Computed values

Task: estimate the r2SCAN molecular dynamics result for the recoil ejection of H from the surface of hydroxylated α-phase Al2O3(0001) bearing 15.3 μ-OH per nm² (1.37 nm² slab at 0 K, outermost H with 1 bond to substrate O, launched at 5.321 eV along the outward normal, single run).
Answer: pull-back force on H at 1.87 fs 5.86 eV/Å, pull-back force on H at 4.96 fs 1.90 eV/Å, pull-back force on H at 10.49 fs 0.31 eV/Å, pull-back force on H at 17.9 fs 0.07 eV/Å and pull-back force on H at 26.05 fs 0.03 eV/Å